Crystal	Space group	Functional	Remark	Result
MoMg3O6 (11-20)	R-3	band alignment (HSE06, as a correction to r²SCAN+rVV10)	from the mean of two faces 0.6 eV apart; about 0.6 eV more on a face of like energy	lower of the HSE06 electron and hole injection barriers from CdTe 0.46 eV
TlCs4Br6 (101)	P4/mnc	band alignment (HSE06, as a correction to r²SCAN+rVV10)	the crystal distorts in a learned potential	lower of the HSE06 electron and hole injection barriers from CdTe -0.91 eV; VBO for holes coming from CdTe (HSE06, most stable face) -0.91 eV; HSE06 conduction band offset relative to CdTe for the most stable surface -0.12 eV